First-principles data

According to ωB97X-D3(BJ) (ωB97X-V for some structures), the gas-phase ligand-exchange reaction MoCl4 + SiH2Cl2 → MoHCl3 + SiHCl3 has an entropy of activation at 298 K and 1 bar relative to the separated reactants on the triplet path of -172.0 J/(mol K) and a change in zero-point energy on going from the free reactants to the triplet transition state of 4.1 kJ mol⁻¹.
At the ωB97X-D3(BJ) level, vapor-phase CH3OH addition to RuO4 producing RuO3(CH3O)(OH) shows a singlet TS entropy relative to isolated reactants (T = 298 K, p = 1 bar) of -148.5 J/(mol K) and a ΔZPVE from the separated reactants to the singlet TS of -4.6 kJ mol⁻¹.
At the ωB97X-D3(BJ) level, the gas-phase reaction MoO2Br2 + SiH(OSiH3)3 → MoH(O)2Br + SiBr(OSiH3)3 (second reactant: a molecular model of a hydride; surface modeled: silica) shows a singlet TS entropy relative to isolated reactants (T = 298 K, p = 1 bar) of -197.0 J/(mol K) and a ΔZPVE from the separated reactants to the singlet TS of 2.5 kJ mol⁻¹.
According to ωB97X-D3(BJ), the gas-phase addition MoO2Cl2 + SiH4 → MoH(O)(SiH3O)Cl2 has a singlet TS entropy relative to isolated reactants (T = 298 K, p = 1 bar) of -142.3 J/(mol K) and a ΔZPVE from the separated reactants to the singlet TS of 7.4 kJ mol⁻¹.
At the ωB97X-D3(BJ) level, the gas-phase silylation Ru(C2H5)Cp(CO)2 + SiH4 → Ru(SiH3)Cp(CO)2 + C2H6 shows a singlet TS entropy relative to isolated reactants (T = 298 K, p = 1 bar) of -142.8 J/(mol K) and a ΔZPVE from the separated reactants to the singlet TS of 0.7 kJ mol⁻¹.
At the ωB97X-D3(BJ) level, the gas-phase formation of Ta(SiH3)(CH3)2Cl2 and CH4 from Ta(CH3)3Cl2 and SiH4 by silylation shows a singlet TS entropy relative to isolated reactants (T = 298 K, p = 1 bar) of -158.2 J/(mol K) and a ΔZPVE from the separated reactants to the singlet TS of 10.8 kJ mol⁻¹.
At the ωB97X-D3(BJ) level, the gas-phase addition MoO2Br2 + H2 → MoH(O)(OH)Br2 shows a singlet TS entropy relative to isolated reactants (T = 298 K, p = 1 bar) of -110.7 J/(mol K) and a ΔZPVE from the separated reactants to the singlet TS of 10.6 kJ mol⁻¹.
According to ωB97X-D3(BJ), the gas-phase formation of Sn(SiHCl2)Cl3 and HCl from SnCl4 and SiH2Cl2 by silylation has a singlet TS entropy relative to isolated reactants (T = 298 K, p = 1 bar) of -147.7 J/(mol K) and a ΔZPVE from the separated reactants to the singlet TS of -7.3 kJ mol⁻¹.
At the ωB97X-D3(BJ) level, the gas-phase reaction Ru(tmm)(CO)2 + Si(OH)(NH2)3 → RuH(OSi(NH2)3)(tmm)(CO)2 (second reactant: a molecular model of a silanol on nitride; surface modeled: silicon nitride; tmm: trimethylenemethane) shows an entropy of activation at 298 K and 1 bar relative to the separated reactants on the triplet path of -174.6 J/(mol K) and a change in zero-point energy on going from the free reactants to the triplet transition state of -17.2 kJ mol⁻¹.
According to ωB97X-D3(BJ) (ωB97X-V for some structures), the gas-phase reaction MoOF4 + SiF(OH)(OSiH3)2 → MoO(OSiF(OSiH3)2)F3 + HF (second reactant: a molecular model of a silanol beside a fluoride; surface modeled: silica) has a singlet TS entropy relative to isolated reactants (T = 298 K, p = 1 bar) of -197.2 J/(mol K) and a ΔZPVE from the separated reactants to the singlet TS of -4.1 kJ mol⁻¹.
At the ωB97X-D3(BJ) level, the reaction of TiBr4 with HCl to form TiBr3Cl and HBr in the gas phase shows a singlet TS entropy relative to isolated reactants (T = 298 K, p = 1 bar) of -122.2 J/(mol K) and a ΔZPVE from the separated reactants to the singlet TS of -4.0 kJ mol⁻¹.
At the ωB97X-D3(BJ) level, the gas-phase ligand-exchange reaction SiH2Cl2 + Al(CH3)3 → SiHCl2CH3 + AlH(CH3)2 shows a singlet TS entropy relative to isolated reactants (T = 298 K, p = 1 bar) of -185.1 J/(mol K) and a ΔZPVE from the separated reactants to the singlet TS of 12.3 kJ mol⁻¹.
At the ωB97X-D3(BJ) level, the gas-phase reaction MoH2Cp2 + Si(OH)(OSiH3)3 → MoH(OSi(OSiH3)3)Cp2 + H2 (second reactant: a molecular model of a lone silanol; surface modeled: silica) shows a singlet TS entropy relative to isolated reactants (T = 298 K, p = 1 bar) of -198.6 J/(mol K) and a ΔZPVE from the separated reactants to the singlet TS of -6.6 kJ mol⁻¹.
According to ωB97X-D3(BJ), gas-phase H2O activation by RhH(CO)3 through oxidative addition to yield RhH2(OH)(CO)3 has a singlet TS entropy relative to isolated reactants (T = 298 K, p = 1 bar) of -140.0 J/(mol K) and a ΔZPVE from the separated reactants to the singlet TS of -1.1 kJ mol⁻¹.
According to ωB97X-D3(BJ), the gas-phase ligand-exchange reaction MoO2I2 + Si2H6 → MoH(O)2I + SiH3SiH2I has a singlet TS entropy relative to isolated reactants (T = 298 K, p = 1 bar) of -163.8 J/(mol K) and a ΔZPVE from the separated reactants to the singlet TS of 3.6 kJ mol⁻¹.
According to ωB97X-D3(BJ), the gas-phase ligand exchange MoO2(acac)2 + AlH3 → MoH(O)2(acac) + AlH2(acac) (acac: acetylacetonate) has a singlet TS entropy relative to isolated reactants (T = 298 K, p = 1 bar) of -172.1 J/(mol K) and a ΔZPVE from the separated reactants to the singlet TS of 14.8 kJ mol⁻¹.
At the ωB97X-D3(BJ) level, the insertion reaction SiH2Cl2 + SiF2 → SiHCl2SiHF2 in the gas phase shows a singlet TS entropy relative to isolated reactants (T = 298 K, p = 1 bar) of -159.9 J/(mol K) and a ΔZPVE from the separated reactants to the singlet TS of 0.7 kJ mol⁻¹.
According to ωB97X-D3(BJ), the gas-phase ligand-exchange reaction SiH(CH3)3 + Zn(C2H5)2 → Si(CH2CH3)(CH3)3 + ZnH(C2H5) has a singlet TS entropy relative to isolated reactants (T = 298 K, p = 1 bar) of -186.7 J/(mol K) and a ΔZPVE from the separated reactants to the singlet TS of 2.5 kJ mol⁻¹.
At the ωB97X-D3(BJ) level, the gas-phase formation of MoO2(SiH3)Cl and HCl from MoO2Cl2 and SiH4 by silylation shows a singlet TS entropy relative to isolated reactants (T = 298 K, p = 1 bar) of -131.0 J/(mol K) and a ΔZPVE from the separated reactants to the singlet TS of -3.0 kJ mol⁻¹.
At the ωB97X-D3(BJ) level, the insertion reaction PtCl2(CO)2 + SiF2 → Pt(SiClF2)Cl(CO)2 in the gas phase shows a singlet TS entropy relative to isolated reactants (T = 298 K, p = 1 bar) of -159.5 J/(mol K) and a ΔZPVE from the separated reactants to the singlet TS of 2.3 kJ mol⁻¹.
According to ωB97X-D3(BJ), gas-phase H2O activation by CuCl through oxidative addition to yield CuH(OH)Cl has an entropy of activation at 298 K and 1 bar relative to the separated reactants on the triplet path of -109.3 J/(mol K) and a change in zero-point energy on going from the free reactants to the triplet transition state of -12.1 kJ mol⁻¹.
According to ωB97X-D3(BJ), the gas-phase oxidative addition RhCp(CO) + CH3CH2I → Rh(C2H5)CpI(CO) has a singlet TS entropy relative to isolated reactants (T = 298 K, p = 1 bar) of -180.6 J/(mol K) and a ΔZPVE from the separated reactants to the singlet TS of 1.9 kJ mol⁻¹.
According to ωB97X-D3(BJ), the gas-phase protolysis NiCp2 + N2H4 → Ni(NH2NH)Cp + CpH has an entropy of activation at 298 K and 1 bar relative to the separated reactants on the triplet path of -141.1 J/(mol K) and a change in zero-point energy on going from the free reactants to the triplet transition state of -6.9 kJ mol⁻¹.
According to ωB97X-D3(BJ), the gas-phase ligand exchange BCl3 + Si2H6 → BHCl2 + SiH3SiH2Cl has a singlet TS entropy relative to isolated reactants (T = 298 K, p = 1 bar) of -151.9 J/(mol K) and a ΔZPVE from the separated reactants to the singlet TS of 8.8 kJ mol⁻¹.